When a Ga atom (bonded to 4 O; 3.21 Å from the defect) at interstitial H (charge +1; as a hydroxyl; nearest metals Ga at 2.4 Å, In at 2.6 Å, Zn at 2.8 Å, Ga at 3.2 Å and Zn at 3.3 Å) in low-density amorphous InGaZnO₄ (4.75 g/cm³) is calculated with HSE06 on r²SCAN geometries (remark: such values missed their lab check; a learned potential made the glass), the C_Q(⁷¹Ga) is -18.4 MHz.